transition-state theory on optB88-vdW//r2SCAN+rVV10 run on amorphous SiO₂ surface with an OH density of 4.1 nm⁻², reaction C2H5O* + H2O → EtOH + OH* at a full inhibitor layer of ethanol (bound by EtOH + OH* → C2H5O* + H2O; 3.4 per nm²), 10 Pa gas pressure, 1.45 nm² cell (remark: r2SCAN+rVV10 missed its lab check on layers' densities and losses; a lower path may exist; one patch of a glass that a learned potential made; the slab has a lower form) finished: Arrhenius activation energy of the reaction from the adsorbed state (250 °C) = 1.47 eV, log10 of the rate constant of the reaction from the adsorbed state in s⁻¹ (250 °C) = -1.3, log10 of the reverse rate constant in s⁻¹ (250 °C) = -1.0, log10 of the reaction probability per collision (250 °C) = -13.0